With DFT (PBE), we obtain for CaLa₂Co₂ (space group C2/c) a volume of 26.6 Å³ per atom.